{"formula": "bare Mo(110) versus amorphous SiO2 with 4.1 OH per nm²", "case": "initial uptake of tricarbonyl(cycloheptatriene)molybdenum after the inhibitor aniline (100 Pa; a full layer wherever it stays), precursor at 10 Pa", "xc": "transition-state theory on optB88-vdW//r2SCAN+rVV10 (no better than guessing on published processes)", "remark": "r2SCAN+rVV10 missed its lab check on sticking probabilities; first steps on ideal surfaces, not a film's selectivity; one patch of a glass that a learned potential made; the limits are for a further step that takes 1 s or no time; the slab has a lower form; this approach missed its lab check on selectivity; uptake on Mo(110) is rough; uptake on SiO2 may be too low", "lower bound on log10 of the ratio of uptake rates, Mo(110) to SiO₂, at 150 °C": -22.9, "lower bound on log10 of the ratio of uptake rates, Mo(110) to SiO₂, at 250 °C": -17.3, "lower bound on log10 of the ratio of uptake rates, Mo(110) to SiO₂, at 350 °C": -15.4, "upper bound of log_10(r_Mo(110)/r_SiO₂), r = uptake rate, at 150 °C": -19.2, "upper bound of log_10(r_Mo(110)/r_SiO₂), r = uptake rate, at 250 °C": -13.7, "upper bound of log_10(r_Mo(110)/r_SiO₂), r = uptake rate, at 350 °C": -10.3}